Calculations on the band of the rock of CH3 bonded to Si (the 3rd highest in wavenumber of 3 such; one mode per cell) at the reacting site before the step O-SiMe3* + GaMe3 → O-GaMe2* + SiMe4 (earlier: SiMe3(NMe2) binds at O-H and loses NMe2 as HNMe2) on α-cristobalite SiO2(101) with 4.9 single silanols per nm² (1.6 nm² cell) with rev-vdW-DF2 (remark: not checked against measurements; less sure, as it couples to atoms that were held) yield an IR band intensity per simulation cell (electric field along the surface normal) of 0.0 km/mol.
With r²SCAN+rVV10, we obtain for Pd_2 on clean β-Si3N4(0001) (lowest form found, unreacted with the surface) (remark: this method missed its lab check; this method wrongly makes the bulk metal magnetic; the surface is metastable, as it has a lower form) a formation energy per metal atom (reference: bulk metal) of 0.06 eV.
With r²SCAN with a full core hole, we obtain for an O atom (neighbours Ga at 1.85 Å (which has 4 O), Ga at 1.85 Å (4 O), In at 2.26 Å (5 O); 2.37 Å from the defect) at an O vacancy (charge +2; the missing O was bonded to 2 Ga and 1 Zn; nearest metals Ga at 2.1 Å, Ga at 2.7 Å, Zn at 2.7 Å, Ga at 3.4 Å and Zn at 3.9 Å) in amorphous phase of InGaZnO4 (270 K/ps quench) (1 eV broadening, energy scale calibrated to ZnO's measured peak) (remark: not checked against measurements; a learned potential made the glass) a cross section at the 1st of 2 maxima in the O K-edge NEXAFS spectrum of 1.24 Mb and a maximum cross-section σ_max of O K-edge absorption peak 2 of 2 of 0.58 Mb.
With PBEsol ΔSCF on r²SCAN+rVV10 geometries, we obtain for a Zn atom (bonded to 3 Co of the surface) of the adsorbed product of the step ZnEt* → Zn* + Et* (earlier: ZnEt2 dissociates at its bond to Et) on bare Co(0001) slab (coverage 1.19 per nm²) (remark: not checked against measurements; the product may have lower forms) a work-function-corrected Zn 2p3/2 core-level shift relative to Zn bonded to 2 C in gaseous ZnEt2 (adsorbate-free surface Φ added) of -1.99 eV.
Calculations on gaseous MoMeCl4 (name: tetrachloro(methyl)molybdenum) with G0W0@ωB97X-D3(BJ)//ωB97X-D3(BJ) (remark: not checked against measurements) yield a vertical ionization energy from occupied level 7 (counted from the HOMO, degenerate levels as one) of 12.4 eV, a vertical ionization energy from occupied level 8 (counted from the HOMO, degenerate levels as one) of 13.1 eV, a vertical ionization energy from occupied level 9 (counted from the HOMO, degenerate levels as one) of 13.3 eV, a vertical ionization energy from occupied level 10 (counted from the HOMO, degenerate levels as one) of 13.8 eV, a vertical ionization energy from occupied level 11 (counted from the HOMO, degenerate levels as one) of 13.8 eV and a vertical ionization energy from occupied level 12 (counted from the HOMO, degenerate levels as one) of 14.1 eV.
With r²SCAN on HSE06 geometries, we obtain for a pair made of a tungsten-for-hafnium substitution and a carbon-for-oxygen substitution (WHf–CO) in ordered Hf0.5Zr0.5O2 in Pc (polar orthorhombic phase, Hf and Zr in alternate (001) planes, charge +1, spin 1/2, on the O site with 2 Hf and 1 Zr at a mean 2.11 Å, about C1 symmetry, nucleus: O with 1 Hf at 2.14 Å, 2 Zr at 2.17 to 2.30 Å, 1 W at 2.18 Å and 1 O at 2.44 Å, 2.59 Å from the atom with the most spin) (remark: this charge is never the stable one; in a test radical the isotropic part was over 25% off the all-electron value) a ¹⁷O isotropic hyperfine coupling constant of -35.0 MHz and an anisotropic part b of the ¹⁷O hyperfine interaction (A∥ = a_iso + 2b) of -11.2 MHz.
With rev-vdW-DF2, we obtain for the dissociation of adsorbed SiHCH2CHCH2 into adsorbed SiCH2CHCH2 and H on Ni/Si-terminated NiSi(010) (b < a < c setting) a TS Si···H distance (bond cleavage) of 1.82 Å, an imaginary frequency of the transition state (magnitude, rigid slab) of 639 cm-1, a q_ads(TS), net Bader charge of -1.17 e and a ZPE correction to the forward barrier of -0.11 eV.
Calculations on the band of the antisymmetric La-F stretch of F bonded to three La (mixed with the antisymmetric La-F stretch of F bonded to four La; La-F stretch of F bonded to three La; 4 modes per cell) on fluorinated hexagonal La2O3(0001), with 15.0 F per nm² (1.2 nm² cell) with r²SCAN+rVV10 (remark: such values missed their lab check in r2SCAN+rVV10; one of several forms of this termination; less sure, as it couples to atoms that were held) yield an ω_harm (intensity-weighted mean) of 319 cm-1.
Calculations on the gas-phase reaction NbCl5(PH3) → NbCl5 + PH3 with a collision-limit estimate on ωB97M-V//PBE0-D3(BJ) (remark: not checked against measurements) yield a log10 of an upper bound on the high-pressure rate constant in s⁻¹ at 200 °C of 11.3 and a log10 of an upper bound on the high-pressure rate constant in s⁻¹ at 300 °C of 12.3.
With r²SCAN+rVV10, we obtain for the reaction 1/2 I2(g) → I(surface) on initially bare Nb(110), after adsorbing 1.1 I per nm² (0.92 nm² cell) (remark: this method missed its lab check) an integral reaction energy at this coverage, averaged from zero coverage of -3.26 eV.
With rev-vdW-DF2//r²SCAN+rVV10, we obtain for the reaction HF(g) → HF(surface, split or whole) on HF-loaded (6.1 per nm²) GaN(10-10) with one OH bound to each top Ga and one H bound to each top N (0.99 nm² cell) (remark: not checked against measurements; a rebuilt layer, which a real surface needn't reach) an integral reaction energy at this coverage, averaged from zero coverage of -1.04 eV and an average reaction energy from 4.1 per nm² to this coverage of -0.90 eV.
With HSE06, we obtain for a platinum-for-germanium substitution (PtGe) in argutite (germanium dioxide) (in its lowest form at each charge) (remark: the supercell may bias an open shell's anisotropy; not checked against measurements) a change in formation energy per unit tensile biaxial strain in the (001) plane for charge state +1 with the Fermi level at the valence band maximum of -25 meV/% and a rate of change of formation energy with axial tensile strain, stress applied along [100] only, charge +1, electron chemical potential at the valence band maximum of -7 meV/%.
With r²SCAN+rVV10, we obtain for initially bare Rh(111), after adsorbing 12.1 S per nm² (0.75 nm² cell) (remark: a rebuilt layer, which a real surface needn't reach; r2SCAN+rVV10's magnetism here may be an artefact) a nbb,broken per simulation cell of 9.
Calculations on third transition state, F⁻(aq) cleavage of Ge-Si in GeH2(SiH3)-SiH3 (cluster model of SiGe) (6 further explicit waters, etchant at 1 mol/L, direct path with no adduct; at this point: H transfer) with ωB97M-V/SMD//B3LYP-D4 yield a charge of the central Ge in Knizia's intrinsic atomic orbital scheme of 0.65 e and an IAO charge q(Si) of the leaving atom of -0.05 e.
Calculations on near-interface P_Si in the Si4O5N2/Si(001) system (1.6 Å into the amorphous Si4O5N2 from interface 2, at a site bonded to 1 N + 3 O) with HSE06 (remark: one site in one model; this method missed its lab check) yield an isotropic HFCC (29Si) of the atom with the largest spin population, charge state 0 of -579.0 MHz.
Calculations on interstitial B in zinc-blende ZnS in F-43m with HSE06 (remark: a lower state may be missing; the host's gap may be too narrow; this method missed its lab check) yield a (+1/+3) level relative to the valence band maximum of 1.39 eV, a (+1/+3) level's depth below the conduction band minimum of 1.98 eV, a (0/+1) level relative to the valence band maximum of 2.22 eV, a donor ionization energy (0/+1) of 1.16 eV, an acceptor ionization energy (-1/0) of 2.84 eV and a (-1/0) level's depth below the conduction band minimum of 0.54 eV.
Calculations on an ordered monolayer of the aminosilane C16H37NSi (O-H* + R-SiMe2(NMe2) → O-SiMe2R* + HNMe2, R = dodecyl) on hydroxylated m-HfO2(-111) with 2.3 μ1-OH and 2.3 bridging OH per nm² (2.29 molecules per nm², 1 per cell) with BEEF-vdW on rev-vdW-DF2 geometries (remark: this kind of calculation missed its lab check; such changes were mostly too negative) yield a coating-induced work function change Δφ from the vacuum level shift under flat-band conditions of -0.36 eV.
With r²SCAN+rVV10, we obtain for the band of the rock of CH3 bonded to Ge (2 modes per cell) at the reacting site before the step CH3* + H* → CH4(g) (at two bonded surface atoms (Ge-CH3 and Ge-H)) on otherwise H-covered Si(110) (1.3 nm² cell) (remark: not checked against measurements) an IR band intensity per simulation cell (electric field along the surface normal) of 0.1 km/mol.
With r2SCAN, we obtain for interstitial hafnium (Hf(i)) diffusion in wurtzite beryllium oxide in P63mc (path: the lowest for long-range travel within one plane, charge +2) (remark: a rival form or path lies close; not checked against measurements) a migration volume (positive if pressure raises the barrier) of 4.3 Å^3, a biaxial strain sensitivity of the activation energy for migration, (001) plane, tension positive of -203 meV/%, a lowest (signed) strain coefficient of the migration energy among orientations, under uniaxial tension along [100] of -182 meV/% and a largest (most positive) strain coefficient of the migration energy among orientations, under uniaxial tension along [100] of 61 meV/%.
Calculations on an O atom (neighbours In at 2.16 Å (which has 6 O), In at 2.16 Å (6 O), In at 2.18 Å (6 O), In at 2.19 Å (5 O); 3.65 Å from the defect) at an O vacancy (charge +2; the missing O was bonded to 2 In and 1 Ga; nearest metals Ga at 2.1 Å, In at 2.4 Å, In at 2.4 Å, Zn at 2.9 Å and In at 3.5 Å) in amorphous InGaZnO_x (In/Ga/Zn molar ratio 10/1/1) with r2SCAN (remark: such values missed their lab check; a learned potential made the glass) yield a ¹⁷O quadrupolar coupling constant C_Q of 0.53 MHz and an EFG asymmetry parameter η of 0.12.
With HSE06, we obtain for N on O's site near the interface of amorphous HfO2 on amorphous InGa3Zn2O8 (1.5 Å into the amorphous InGa3Zn2O8 from interface 1, at a site bonded to 2 Ga + 1 Hf) (remark: one site in one model; a nearby site is lower; a lower state of another sort isn't counted; includes a wider rearrangement of the stack; not converged with the cell's size; an unsure charge correction; its depth differs with its charge; this method missed its lab check) an effective correlation energy U for defect charge q = +4 of 0.06 eV and an effective correlation energy U for defect charge q = +3 of 0.25 eV.
Calculations on interstitial Na in MgO in Fm-3m (charge +1) with HSE06 (partly with r²SCAN force constants) + T-matrix (remark: not checked against measurements; the defect's scattering is probably a little low; a charged defect's resonance can depend on the cell's size) yield a lowest phonon scattering resonance frequency (sharp or broad) from phase-shift analysis of 1.8 THz.
Calculations on Cl_O in amorphous In-Zn oxide (In:Zn = 1:2) (mean over sites) with HSE06 (relaxed in HSE06) + transition-state theory with r²SCAN prefactors (remark: a learned potential made the glass; not checked against measurements; a lower hop is often missed; one hop doesn't show how mobile it is) yield a log10 of the Cl hopping rate in s⁻¹ over the lowest barrier, charge state +1, at 100 °C of -13.3, a log10 of the Cl hopping rate in s⁻¹ over the lowest barrier, charge state +1, at 250 °C of -5.8 and a log10 of the Cl hopping rate in s⁻¹ over the lowest barrier, charge state +1, at 400 °C of -1.6.
With RPBE//rev-vdW-DF2, we obtain for acac dissociation from adsorbed Ir(acac)(CO)2 into Ir(CO)2* + acac* on Al-precovered Ir(211) (4.4 Al/nm²) (1.82 nm² cell, acac: acetylacetonate) (remark: no saddle, as the path falls straight to the products) an E_max(proposed path) − E(gas-phase reactant) of -1.45 eV.
Calculations on an ordered monolayer of the thiol C18H38S (R-SH → RS* + ½ H2, R = octadecyl) on bare Ta(110) (5.21 molecules per nm², 2 per cell) with r²SCAN+rVV10 on rev-vdW-DF2 geometries (remark: this kind of calculation missed its lab check; such changes were mostly too negative) yield a work function change upon coating of -2.78 eV.
Calculations on AlAs (space group F-43m) doped with 6.8×10²⁰ cm⁻³ C occupying 3.12% of the Al sublattice (periodic array of neutral dopants, at the undoped r2SCAN lattice, no spin-orbit coupling) with HSE06 on r²SCAN geometries (remark: not checked against measurements) yield a computed mean energy of the in-gap dopant band (minority spin, VBM = 0) of 1.79 eV, a computed lower edge of the minority-spin impurity band in the gap relative to the VBM of 1.41 eV, a computed energy above Ev of the top of the minority-spin impurity band in the band gap of 1.91 eV, an in-gap impurity band (IB) occupancy for minority spin of 0.0 %, a projection of the spin-down (minority) in-gap impurity band onto the C atom of 22 % and a total projected weight on C's neighbors of the in-gap impurity states in the minority spin channel of 36 %.
With DD-r²SCAN, we obtain for a chromium-for-titanium substitution (CrTi) in rutile (titanium dioxide) (net spin 2 μB at charge 0 and 3 μB at charge -1) (remark: depends on the cell's size; such values missed their lab check) a relaxation energy in charge state 0, from the equilibrium geometry of charge state -1 of 0.86 eV, a Huang–Rhys factor S for relaxation in charge state 0 from the geometry of charge state -1 of 26, an effective phonon energy ħΩ in charge state 0, along the 0/-1 configuration coordinate of 26 meV, a relaxation energy in charge state -1, from the equilibrium geometry of charge state 0 of 1.09 eV, a Huang–Rhys factor S for relaxation in charge state -1 from the geometry of charge state 0 of 33 and an effective phonon energy ħΩ in charge state -1, along the 0/-1 configuration coordinate of 27 meV.
With PBEsol, we obtain for Cl substituting for Cu at the metastable Σ5 (310)[001] symmetric tilt grain boundary in θ-CuAl2 (one solute atom per 0.91 nm²) (remark: not checked against measurements; a lower structure may exist; may depend strongly on the coverage; the solute relaxes over 1 Å off that site) a segregation energy from its most stable form, off the lattice sites beside an empty Cu site, in bulk CuAl2 (negative if bound) (most stable site) of -1.74 eV.
With r²SCAN+rVV10, we obtain for GaN (wurtzite), Ca content 4.17% and Ge content 4.17% of cation sites (stress-free, one quasi-random Ga44Ca2Ge2N48 cell) (remark: not checked against measurements) a static k value perpendicular to the c-axis at fixed strain of 9.75 and a static dielectric tensor component ε33 at fixed strain of 10.74.
With optB88-vdW//rev-vdW-DF2, we obtain for AlH3(N(CH3)3) adsorbed on Al/Rh-terminated RhAl(110) precovered with 11.9 F per nm² (1.01 nm² cell) (remark: the same calculation in rev-vdW-DF2 missed its lab check on clean surfaces; the surface itself rearranges; the layer rearranges into a lower form than its reference; an adsorbed state may be short-lived; it may split as it lands; the layer has a lower arrangement that the search missed; may include a further rebuilding of the surface) an Ead (negative = bound) of -4.18 eV.
Calculations on Si_Ga near the SiO2/GaN polar-face interfaces (3.3 Å into the GaN from interface 1, the Ga face, (0001), of GaN against SiO2) with HISS (remark: one site in one model; the same calculation in HSE06 missed its lab check) yield an Et − Ev (+1/0), GaN of 3.42 eV.
Calculations on the reaction Si-N + CH3OH → Si-OCH3 + H-N of one molecule with one Si-N bond in SiBCN (amorphous, 8 at% H, model formula Si28B24N54C8H10) (mean over 3 typical bonds) with PBE0-D3(BJ) on r²SCAN+rVV10 geometries (remark: the same calculation in r2SCAN+rVV10 missed its lab check on reaction energies; the glass is a bond-switching model; this glass's gap and easiest reactions may be those of defects; many such bonds gave no path; at some sites the attacked bond doesn't fully break) yield a reaction energy relative to the gas-phase molecule and the pristine glass (negative = exothermic) of 1.52 eV.